Compound; Symmetry; Method; Remark; net magnetization [Bohr magnetons per atom]
Bi₃S₆Tb; P2₁/m, No. 11; r²SCAN+rVV10; 4f moments left out; 0.00